Simulation summary

## hydroxylated m-HfO2(-111) with terminal and bridging OH coverages of 2.3 and 2.3 nm⁻², Co atom (in C5H5Co; bonded to 5 C, and to 2 O of the surface) of the adsorbed product of the step O-H* + CoCp2 → O-Co(C5H5)* + CpH, θ = 0.76 nm⁻²
r2SCAN ΔSCF on r2SCAN+rVV10 geometries results
remark: not checked against measurements; the product may have lower forms; about the mean of a spin-split line; less sure for a transition metal in a compound
initial-state part of the Co 2p3/2 shift (relative to Co bonded to 7 C in gaseous CoCp(CO)2): -0.67 eV